Simulation summary

PBEsol predicts that Hf₂CoNi₃Si₄ [Cm] has a density of states at the Fermi level of 0.716 states/eV per atom. PBEsol predicts that a neutral Pt vacancy (V_Pt) in PtCu₂ [I4/mmm] (27-atom supercell, Pt-rich conditions) has a formation energy of 1.75 eV. PBEsol gives a (100) slab of KHS (potassium hydrogen sulfide) [P2₁/m] (8.4 Å thick) a distance between the film's outermost nuclei of 6.091 Å and a shortest distance between two atoms of 1.362 Å. HSE06@PBE gives a 2D form of HgSbS₃ [P1̄] (thickness of 2 layers) a theoretical smallest direct gap of 1.881 eV. PBEsol gives Ga2Al3P3As2 [Cm] a formation energy of -0.45 eV per atom. PBE+D3 predicts that a 2D form of monoclinic indium monoselenide [C2/m] (thickness of 4 layers) has an ionization energy of 5.42 eV. PBE predicts that the (110) surface of AgCuNiSn [F-43m] (6.6 Å film) has a density of states within about 0.2 eV of the Fermi level of 0.517 states/eV per atom. r²SCAN predicts that a neutral N vacancy (site 2 of 3) in GaAl5N6 [P31m] (36-atom cell) has a mean outward shift of the defect site's first shell of neighbours of -0.026 Å and a largest shift of a host atom of 0.061 Å.